Within GGA-PBEsol, Ca_Mg in tetragonal MgCe₂Si₂ in P4/mbm, #127 (substituted fraction x = 1/6) is found to have a substitution energy of 0.3 eV.

Within LDA, tetragonal U₂Co₂In(100) in P4/mbm, #127 (thickness t = 11.0 Å) (remark: doubtful: it includes the strain energy of another functional's geometry) is found to have a surface energy of 2.0 J/m^2.